Calculated properties

According to r2SCAN + transition-state theory with r2SCAN vibrations, the Ni adatom on Si-terminated fluorite NiSi2(111) (ideal cut, lowest-energy termination) (remark: this method missed its lab check on pure metals' adatoms; which defect holds an off-stoichiometry is unsure; a lower path may exist; this ideal face wouldn't be stable in equilibrium) has a log₁₀ δD (surface mass transport, cm³/s, 100 °C, stoichiometric) of -49.9, a log₁₀ δD (surface mass transport, cm³/s, 300 °C, stoichiometric) of -35.2 and a log₁₀ δD (surface mass transport, cm³/s, 400 °C, stoichiometric) of -31.1.

According to RPBE + transition-state theory with r2SCAN vibrations, a single iridium atom adsorbed on the silicon-terminated (011) face of IrSi in the MnP structure (ideal cut, lowest-energy termination) (remark: the same calculation in r2SCAN missed its lab check on pure metals' adatoms; the perfect crystal would probably distort at 0 K; the crystal distorts easily, so it may depend on the cell; may not be converged with the cell's size) has a common logarithm of the surface mass-transport product δD (cm³/s) across [100] in stoichiometric material at 100 °C of -41.3, a common logarithm of the surface mass-transport product δD (cm³/s) across [100] in stoichiometric material at 300 °C of -30.5 and a common logarithm of the surface mass-transport product δD (cm³/s) across [100] in stoichiometric material at 400 °C of -27.5.